First-principles data

formula & case & theory & remark & Bader charge on Ti at the site of attack [e] & Bader effective charge of the departing O atom [e] & Bader effective charge of the F atom originating from the molecule [e] & transferred-H Bader charge [e] \\
\hline
SrTiO3 in the amorphous state & reaction Ti-O + HF → Ti-F + H-O of one molecule with one Ti-O bond, at one 1.84 Å bond picked for a low product, with the attacked Ti bonded to 5 O, and the leaving O to 1 Ti and 4 Sr at angles of 89°, 95°, 105° and 159° to the bond, in the product & r²SCAN+rVV10 & a learned potential made the glass; other bonds change too; the molecule falls apart with no barrier; the attacked bond doesn't fully break & 2.29 & -1.38 & -0.84 & 0.59 \\